Calculated properties

The neutral Ga vacancy (site 1 of 2) in AlAs7Ga2In4 (space group Cm) (relative to the pure elements, supercell of 42 atoms) was studied in PET-OMat-S+D3(BJ) (machine-learned potential), where its defect formation enthalpy ΔHf equals 2.59 eV.

Within PBEsol, neutral antisite Ga on the Al sublattice (site 4 of 4) in Al4AsGa4Sb7 (space group P1) (relative to the pure elements, supercell of 32 atoms) is found to have a defect formation enthalpy ΔHf of 0.07 eV.

Within LAK, neutral antisite Rh on the Al sublattice in AlB2Rh5Sc2 (space group P4/mbm) (relative to the pure elements, supercell of 40 atoms) (remark: doubtful: it includes the strain energy of another functional's geometry) is found to have a defect formation enthalpy ΔHf of 3.38 eV.

Within PET-OMAD-S (machine-learned potential), the neutral W vacancy in F6WZn (space group R-3) (relative to the pure elements, supercell of 32 atoms) is found to have a defect formation enthalpy ΔHf of 0.86 eV.